Computed values

## rutile SnO2 (space group P42/mnm), (001) surface, 6.4 Å film
vdW-DF-cx results
γ_surf: 1.89 J m-2

## (010) Ge3 S1 Te2 surface (space group No. 8), 4.0 Å thick
DFT-PBEsol results
γ_surf: 0.28 J m-2

## (11-20) B4 Re1 V1 surface (space group No. 187), 8.6 Å thick
DFT-PBEsol results
γ_surf: 3.67 J m-2

## (110) marcasite FeTe2 surface, 11.9 Å thick
DFT-PBE results
remark: doubtful: it includes the strain energy of another functional's geometry
γ_surf: 0.85 J m-2

## (11-20) C1 Ge1 surface (space group No. 166), 6.5 Å thick
DFT-PBE results
γ_surf: 1.29 J m-2

## alpha-quartz GeO2 (space group P3221), (0001) surface, 5.7 Å film
AM05 results
γ_surf: 1.60 J m-2

## sinoite (Si2N2O), (010) slab, 11.0 Å thick
MACE-MPA-0 (machine-learned potential) results
γ_surf: 1.96 J m-2

## (010) P1 Pd3 surface (space group No. 62), 11.1 Å thick
DFT-PBEsol results
γ_surf: 1.51 J m-2

## (100) ordered PtGe0.5Si0.5 surface (space group No. 51), 7.5 Å thick
DFT-PBE results
γ_surf: 0.62 J m-2

## (010) ordered TaW0.5Mo1.5 surface (space group No. 38), 4.6 Å thick
DFT-r2SCAN results
remark: doubtful: it includes the strain energy of another functional's geometry
γ_surf: 2.89 J m-2

## ThRhGa (space group P-62m), (10-10) surface, 12.3 Å film
DFT-PBEsol results
γ_surf: 1.64 J m-2

## (100) orthorhombic perovskite YScO3 surface, 8.6 Å thick
DFT-PBE results
γ_surf: 1.20 J m-2

## (010) Hf1 Ti2 surface (space group No. 12), 9.2 Å thick
PET-OMat-S (machine-learned potential) results
γ_surf: 1.75 J m-2

## zinc-blende GaAs (space group F-43m), (110) surface, 8.1 Å film
r2SCAN+D3(BJ)+SOC results
remark: doubtful: it includes the strain energy of another functional's geometry
γ_surf: 0.84 J m-2
lab value: surface energy = 0.73 J/m² (single crystal, (110) face, indentation bend fracture)

## (100) bct In surface, 5.0 Å thick
DFT-PBEsol results
γ_surf: 0.55 J m-2
lab value: In (I4/mmm): mean surface energy = 0.674 J/m² (high temperature, near melting point)

## TaW2Mo2 (space group C2/m), (100) surface, 12.9 Å film
PET-OMat-S (machine-learned potential) results
γ_surf: 3.42 J m-2